compound  space group  theory  result
NaLi2C3  Imm2  r2SCAN meta-GGA  ε∞ (isotropic average) 2.776; static refractive index n(0) averaged over directions 1.666
Pb5Se4Te  C2/m  DFT-LDA  calculated energy of the lowest unoccupied state relative to the highest occupied state 0.132 eV